{"compound": "ScZrSnC", "space_group": "P-6m2", "system": "(11-20) surface, 8.3 Å film", "method": "HSE06", "work function [eV]": 3.35}
{"compound": "As2IrLa", "space_group": "R-3m", "system": "(11-20)-oriented surface, d_slab = 8.1 Å", "method": "optB88-vdW", "work function [eV]": 4.00}